{"formula": "monoclinic hafnium oxide", "sg": "P21/c", "case": "S incorporated on the O sublattice, on O bonded to 3 Hf at 2.08 Å on average, magnetization 0 μB per cell at charge +2 and 1 μB per cell at charge +1", "xc": "HISS + one-dimensional multiphonon theory with HSE06 coupling", "remark": "it has rearranged away from the named sites; a lower electronic state was found; one charge is never the lowest (negative U); the carrier changes its orbital on the way; the host also self-traps holes; such values missed their lab check badly, and real capture can be far faster", "direct multiphonon hole capture cross-section at 300 K, charge state +1 [cm²]": 5.2e-18}
{"formula": "GaN (gallium nitride)", "case": "vacancy on the N sublattice next to H in an interstitial position, M_tot = 1 μ_B at q = +1, M_tot = 0 μ_B at q = 0", "xc": "DD-r²SCAN + one-dimensional multiphonon theory with HSE06 coupling", "remark": "one charge is never the lowest (negative U); such values missed their lab check badly, and real capture can be far faster", "direct multiphonon hole capture cross-section at 300 K, charge state 0 [cm²]": 5.2e-20}
{"formula": "Si (silicon)", "case": "substitutional B atom next to a substitutional In atom, M_tot = 0 μ_B at q = 0, M_tot = 1 μ_B at q = -1", "xc": "HISS + one-dimensional multiphonon theory with HSE06 coupling", "remark": "the spin is unsure; from an extrapolated curve; near or past the s-wave limit, so it only shows fast capture; such values missed their lab check badly, and real capture can be far faster", "direct multiphonon hole capture cross-section at 300 K, charge state -1 [cm²]": 1.1e-13}
{"formula": "β-silicon nitride", "sg": "P63/m", "case": "Y incorporated on the Si sublattice, total magnetic moment 1 μB for q = -2 and 0 μB for q = -3, metastable configuration at q = -2", "xc": "HISS + one-dimensional multiphonon theory with HSE06 coupling", "remark": "one charge is never the lowest (negative U); the repulsion is overstated; such values missed their lab check badly, and real capture can be far faster", "direct nonradiative multiphonon electron capture cross section at T = 300 K, initial charge state -2 [cm²]": 6.6e-22}